Computed values

At the r²SCAN + transition-state theory level, H interstitial defect in amorphous InGaZnO₄, cooling rate = 270 K/ps (N = 168 atoms, sample 1) (remark: a learned potential made the glass; not checked against measurements) shows a H/D isotope effect on diffusivity (D_H/D_D) at 100 °C of 1.7, a H/D isotope effect on diffusivity (D_H/D_D) at 200 °C of 1.7, a H/D isotope effect on diffusivity (D_H/D_D) at 300 °C of 1.6 and a H/D isotope effect on diffusivity (D_H/D_D) at 400 °C of 1.6.
According to r²SCAN + transition-state theory, hydrogen interstitial (H_i) in a-In-Ga-Zn-O with In:Ga:Zn = 1:3:6 (N = 154 atoms, sample 8) (remark: a learned potential made the glass; not checked against measurements) has a H/D isotope effect on diffusivity (D_H/D_D) at 100 °C of 1.5, a H/D isotope effect on diffusivity (D_H/D_D) at 200 °C of 1.4, a H/D isotope effect on diffusivity (D_H/D_D) at 300 °C of 1.4 and a H/D isotope effect on diffusivity (D_H/D_D) at 400 °C of 1.3.